When AlCuAg in P-6m2 is calculated with HSE06, the lowest optical phonon frequency at Γ (imaginary shown as negative) is -53.84 1/cm.